Task: estimate the WC result for Ca1 N2 Zr1 [R-3m] (at 12 GPa).
Answer: computed band-gap energy 0.23 eV

Task: estimate the vdW-DF-cx result for Cs1 F6 Os1 [R-3] (+1.5% uniaxial strain along [1-100]).
Answer: net magnetic moment μ 0.38 Bohr magnetons per atom

Q: What does MVS give for Hf3 N1 V1 [Pm-3m] (on the lattice of Hf3TiN)?
A: The net magnetic moment μ is 0.18 Bohr magnetons per atom.

Q: What does DFT-LDA give for As1 Cl6 Mg1 Tl1 [P312]?
A: The lowest optical phonon frequency at Γ (imaginary shown as negative) is 27.96 1/cm.

Task: estimate the r2SCAN+D3(BJ) result for B1 Ga1 Nb1 Ta1 [Cm].
Answer: computed band-gap energy 0.00 eV

Q: What does r2SCAN+rVV10 give for La1 P1 Rh1 [I41md]?
A: The E_form is -1.40 eV per atom.

Task: estimate the GGA-PBEsol result for K2 Pt1 S2 [Cmc21] (remark: without LO-TO splitting).
Answer: highest phonon wavenumber at q = 0 (without LO–TO splitting) 352 1/cm

Task: estimate the PET-OMAD-S (machine-learned potential) result for Sn2SSe [R-3m].
Answer: E_form -0.45 eV per atom